orthorhombic Cu [Cmcm] was studied in EAM (force field), where its total energy with respect to the I4/mmm structure equals 110.5 meV atom⁻¹.

cubic NaSn₂ [Fd-3m] was studied in GGA-PBE, where its total energy with respect to the I4/mmm structure equals 145.9 meV atom⁻¹.

Within PET-OMAD-S (machine-learned potential), cubic HgBr [Fm-3m] (remark: doubtful: it includes the strain energy of another functional's geometry) is found to have a total energy with respect to the I4/mmm structure of 238.0 meV atom⁻¹.

monoclinic BaC₂ [C2/c] was studied in PET-OMAD-S (machine-learned potential), where its total energy with respect to the I4/mmm structure equals -19.92 meV atom⁻¹.

Within PBE+rVV10L, α-cristobalite SiO₂ [P4₁2₁2] (remark: doubtful: it includes the strain energy of another functional's geometry) is found to have a total energy with respect to the I4/mmm structure of -20.04 meV atom⁻¹.

tetragonal AgIn₂ [I4/mmm] (initial space group Fmmm, No. 69) was studied in PET-OMat-S (machine-learned potential), where its total energy with respect to the I4/mmm structure equals 0.00 meV atom⁻¹.

Within B3LYP, CsAgO [I4/mmm] (started as I-4m2) (remark: doubtful: it includes the strain energy of another functional's geometry) is found to have a total energy with respect to the I4/mmm structure of 0.07 meV atom⁻¹.

hcp Ca [P63/mmc] was studied in MEAM (force field) (remark: doubtful), where its total energy with respect to the I4/mmm structure equals -21.18 meV atom⁻¹.